According to transition-state theory with Eckart tunneling on ωB97M-V//ωB97X-D3(BJ), the gas-phase ligand exchange TaBr5 + Al(N(CH3)2)3 → Ta(N(CH3)2)Br4 + Al(N(CH3)2)2Br (remark: not checked against measurements; in ωB97M-V at 300 °C it's limited by collisions, so only an upper bound; overstated, as the saddle lies below the reactants) has a log10 of the rate constant in cm³ molecule⁻¹ s⁻¹ (100 °C, high-pressure limit) of -9.7, a log10 of the rate constant in cm³ molecule⁻¹ s⁻¹ (200 °C, high-pressure limit) of -9.7, a log10 of the rate constant in cm³ molecule⁻¹ s⁻¹ (300 °C, high-pressure limit) of -9.6 and a log10 of the rate constant in cm³ molecule⁻¹ s⁻¹ (400 °C, high-pressure limit) of -9.8.